{"compound": "cadmium metasilicate", "space_group": "#72", "method": "GGA-PBEsol", "formation energy [eV per atom]": -2.08, "lab value": "CdSiO3 (phase not stated): formation enthalpy = -1189 kJ/mol (298 K)"}
{"compound": "SiSSe", "space_group": "#9", "method": "MS1", "formation energy [eV per atom]": -0.54}